{"compound": "ZrTi2O2", "space_group": "Cmmm, #65", "method": "r2SCAN", "crystallographic density D_x [g/cm³]": 5.94, "crystal binding energy relative to isolated atoms [eV per atom]": 6.47, "electronic DOS g(E_F) [per eV per atom]": 0.331}
{"compound": "YP5", "space_group": "P2_1/m, #11", "method": "r2SCAN", "crystallographic density D_x [g/cm³]": 3.30, "crystal binding energy relative to isolated atoms [eV per atom]": 4.16}
{"compound": "Ca3Mn2ZnP4", "space_group": "P3m1, #156", "method": "r2SCAN+rVV10", "crystallographic density D_x [g/cm³]": 3.29, "crystal binding energy relative to isolated atoms [eV per atom]": 3.94}
{"compound": "Sr2LuRuO6 double perovskite", "method": "PBE", "crystallographic density D_x [g/cm³]": 6.66, "energy relative to the most stable decomposition products [meV/atom]": -22, "crystal binding energy relative to isolated atoms [eV per atom]": 5.74}
{"compound": "Y2BiGaO6", "space_group": "Cmc2_1, #36", "method": "r2SCAN", "crystallographic density D_x [g/cm³]": 6.60, "crystal binding energy relative to isolated atoms [eV per atom]": 5.81}
{"compound": "CsPdSn", "space_group": "I-42m, #121", "method": "r2SCAN", "crystallographic density D_x [g/cm³]": 5.76, "crystal binding energy relative to isolated atoms [eV per atom]": 2.95}
{"compound": "RbKPd", "space_group": "Fmmm, #69", "method": "r2SCAN", "crystallographic density D_x [g/cm³]": 3.51, "crystal binding energy relative to isolated atoms [eV per atom]": 1.75}
{"compound": "LiVSi2O6", "space_group": "C2/c", "method": "r2SCAN+U", "crystallographic density D_x [g/cm³]": 3.36, "energy relative to the most stable decomposition products [meV/atom]": -14}